{"formula": "(100) V2AuS4 surface", "sg": "Imm2, orthorhombic", "case": "d_slab = 6.3 Å", "xc": "DFT (PBEsol)", "workfunction [eV]": 4.83}
{"formula": "Sr2AuCu", "sg": "P21/m", "case": "(100) surface, 11.5 Å film", "xc": "vdW-DF", "DOS near E_F (about ±0.2 eV) [states/eV per atom]": 0.482}
{"formula": "Li2PdSb", "sg": "F-43m, cubic", "case": "neutral palladium vacancy (V_Pd), relative to the pure elements, supercell of 32 atoms", "xc": "vdW-DF3-opt1", "remark": "doubtful: it includes the strain energy of another functional's geometry", "defect formation energy [eV]": 1.38}
{"formula": "(10-10) silver(I) fluoride surface", "sg": "P63/mmc, hexagonal", "case": "d_slab = 5.3 Å", "xc": "HSE12", "remark": "doubtful: it includes the strain energy of another functional's geometry", "γ_surf [J m⁻²]": 0.31}
{"formula": "PtAu4Ag4", "sg": "I4/mmm", "case": "(100) surface, 8.5 Å film", "xc": "EAM (force field)", "γ_surf [J m⁻²]": 1.11}
{"formula": "RbKFe2Se4", "sg": "C2, monoclinic", "case": "lead incorporated on the iron sublattice (Pb_Fe) (site 2 of 2), 1/8 substitution", "xc": "r2SCAN+rVV10", "ΔE_sub [eV]": 1.50}
{"formula": "ScAu3", "sg": "Pmmn", "case": "(100) surface, 4.8 Å film", "xc": "HSE03", "remark": "doubtful: it includes the strain energy of another functional's geometry", "γ_surf [J m⁻²]": 0.93}
{"formula": "BaNiSnGe2", "sg": "I4mm, tetragonal", "xc": "SevenNet-0 (machine-learned potential)", "formation energy from the elements [eV per atom]": -0.46}
{"formula": "NbW2Mo3", "sg": "Cmmm", "case": "neutral Mo-on-W antisite, 36-atom cell", "xc": "HSE06 hybrid DFT", "DOS near E_F (about ±0.4 eV) [states/eV per atom]": 0.353}
{"formula": "(110) Li2CaI4 surface", "sg": "C2/m, monoclinic", "case": "d_slab = 13.0 Å", "xc": "HSE06 hybrid DFT", "calculated bandgap energy [eV]": 4.95}
{"formula": "strontium mononitride", "sg": "C2/m, monoclinic", "xc": "r2SCAN+D3(BJ)", "average volume per atom [Å^3/atom]": 21.0}
{"formula": "Pt3Ga", "sg": "I4/mcm", "case": "(101) surface, 11.2 Å film", "xc": "HSE06 hybrid DFT", "calculated bandgap energy [eV]": 0.00}
{"formula": "NbTa5W3", "sg": "Imm2", "xc": "MACE-MPA-0 (machine-learned potential)", "formation energy from the elements [eV per atom]": -0.08}
{"formula": "Sr5Ca", "sg": "P-62m, hexagonal", "xc": "HSE06 hybrid DFT", "DOS near E_F (about ±0.4 eV) [states/eV per atom]": 1.228}
{"formula": "YHf2Zr3N6", "sg": "C2/m", "xc": "SevenNet-l3i5 (machine-learned potential)", "remark": "without LO-TO splitting", "highest Γ-point phonon frequency [cm⁻¹]": 497}
{"formula": "Si7Ge2Sn5", "sg": "Cm, monoclinic", "xc": "r2SCAN meta-GGA", "unit-cell edge length a [angstrom]": 7.207, "unit-cell parameter b [angstrom]": 4.161, "unit-cell edge length c [angstrom]": 23.93}
{"formula": "Ra2PdO3", "sg": "Immm", "case": "(001) surface, 13.5 Å film", "xc": "r2SCAN meta-GGA", "conduction band minimum below the vacuum level [eV]": 1.82}
{"formula": "FeCoAl2", "sg": "I41/amd", "case": "Ni substituting for Fe, 25% Ni", "xc": "DFT (PBEsol)", "DOS near E_F (about ±0.4 eV) [states/eV per atom]": 0.662, "degree of spin polarisation around E_F [%]": -9.77, "net μ_spin per cell [μB]": 0.395, "largest local magnetic moment (spin contribution) [μB]": 0.215}
{"formula": "Ag3Al", "sg": "C2/c, monoclinic", "xc": "DFT-LDA", "DOS near E_F (about ±0.4 eV) [states/eV per atom]": 0.291}
{"formula": "SrPt2ZnIn", "sg": "I-4m2, tetragonal", "xc": "r2SCAN+SOC", "DOS near E_F (about ±0.4 eV) [states/eV per atom]": 0.417}
{"formula": "ordered Ru2Ge1.5Si1.5", "sg": "C2, monoclinic", "case": "neutral silicon vacancy (V_Si) (8-fold site), periodic cell with 40 atoms", "xc": "DD-r2SCANH", "calculated largest eigenvalue gap in the neighborhood of the Fermi level [eV]": 0.323}
{"formula": "La2NiGaSi2", "sg": "Imm2", "case": "(010) surface, 8.4 Å film", "xc": "r2SCAN meta-GGA", "remark": "doubtful: it includes the strain energy of another functional's geometry", "γ_surf [J m⁻²]": 1.37}
{"formula": "(10-10) MgIn2 surface", "sg": "P-62m, hexagonal", "case": "d_slab = 9.7 Å", "xc": "PET-OMAD-S (machine-learned potential)", "γ_surf [J m⁻²]": 0.55}
{"formula": "Ba2F5", "sg": "Ibam, orthorhombic", "xc": "DFT-LDA", "remark": "doubtful: it includes the strain energy of another functional's geometry", "formation energy from the elements [eV per atom]": -3.48}
{"formula": "Li3Ag6Au2", "sg": "C2/m, monoclinic", "xc": "DFT (PBEsol)", "DOS near E_F (about ±0.4 eV) [states/eV per atom]": 0.265, "excess enthalpy over a mechanical mixture of C2/m Li3Au8 and C2/m Li3Ag8 [meV/atom]": -22.73}
{"formula": "Fe5PtPd3Ni", "sg": "P4mm, tetragonal", "xc": "PBEsol+DMFT", "largest long-lived d-shell local moment in the paramagnetic state [μB]": 2.762, "maximum equal-time d-shell moment [μB]": 2.910}
{"formula": "Sc2InGaN4", "sg": "R3m, rhombohedral", "xc": "r2SCAN meta-GGA", "unit-cell edge length a [angstrom]": 3.174, "unit-cell edge length c [angstrom]": 30.79}
{"formula": "YNi2In", "sg": "P63/mmc, hexagonal", "case": "neutral antisite nickel on the indium sublattice (Ni_In), relative to the pure elements, supercell of 32 atoms", "xc": "DFT (PBEsol)", "defect formation energy [eV]": 0.97}
{"formula": "W3MoS2Se4Te2", "sg": "P3m1, trigonal", "case": "arsenic incorporated on the selenium sublattice (As_Se) (site 3 of 4), 1/12 substitution", "xc": "DFT-LDA", "calculated E_gap (HOMO-LUMO) [eV]": 0.000}
{"formula": "(110) La2AlSi surface", "sg": "P21/m, monoclinic", "case": "d_slab = 10.0 Å", "xc": "DFT-LDA", "workfunction [eV]": 2.99}
{"formula": "CaMg6Pr", "sg": "P-6m2, hexagonal", "xc": "PET-OMat-S (machine-learned potential)", "average volume per atom [Å^3/atom]": 26.7}
{"formula": "CsRb2LaF6", "sg": "C2/m", "xc": "r2SCAN meta-GGA", "average volume per atom [Å^3/atom]": 24.3}